Computed values

| Compound | Symmetry | Method | Remark | top zone-centre optical mode [cm⁻¹] |
|---|---|---|---|---|
| tetragonal CuBa3N2O | P4/mmm, No. 123 | SevenNet-0 (machine-learned potential) | without LO-TO splitting | 668 |